With DFT (r2SCAN), we obtain for the 99Ru Mössbauer effect in Ge$_2$Ni$_3$Ru [Pmc2$_1$, #26] a Ru IS vs. Ru metal of -0.60 mm/s, a ruthenium nuclear quadrupole coupling e²Qq of -0.15 mm/s, a principal EFG component V$_{zz}$ at the Ru site of -1.98 ×10²¹ V/m² and an EFG asymmetry parameter η at the Ru site of 0.93.